First-principles data

O-vacancy defect near the interface of an amorphous ZrO2 film on amorphous SiO2, z = 0.3 Å into amorphous ZrO2, with z = 0 at interface 1 by HISS (remark: one site in one model; the glass itself may hold the carrier; the same calculation in HSE06 missed its lab check) => defect level (0/-1) above EV of a-ZrO2 5.38 eV, defect level (-1/-2) above EV of a-ZrO2 5.50 eV